RPBE at r2SCAN's lattice predicts that the Sc_Si–H_i center in 4H-SiC (4H polytype, charge 0, Cs symmetry) has a H-C bond distance at the defect site of 1.093 Å.
HSE06 at r2SCAN's lattice gives N on C's site next to interstitial H in C (space group Fd-3m) (charge 0, C3v symmetry) a H-C bond distance at the defect site of 1.036 Å and a N-H bond distance at the defect site of 1.304 Å.